Compound & Space group & Case & Theory & Remark & Result \\
\hline
monoclinic ZrO2 & P21/c & Cl on O's site, charge +3, on the O site with 3 Zr at 2.05 to 2.16 Å, atom: Cl with 2 O at 1.80 to 2.10 Å and 5 Zr at 2.50 to 3.30 Å, part of the defect & HSE06 ΔSCF on r2SCAN geometries & such values missed their lab check, which had only other elements; metastable, as the same atoms form a lower defect & core-level Cl 2p binding-energy shift (relative to Cl on O's site at charge +1) 2.50 eV \\
4H-carborundum & - & boron–chlorine complex (B$_\text{C}$–Cl$_\text{C}$), 4H polytype, charge 0, on the C site with 4 Si at 1.88 to 1.90 Å and the C site with 4 Si at 1.89 Å, atom: Cl with 4 Si at 2.22 to 2.60 Å, part of the defect & PBEsol ΔSCF on r2SCAN geometries & such values missed their lab check, which had only other elements & core-level Cl 2p binding-energy shift (relative to Cl on C's site at charge +3) -1.62 eV \\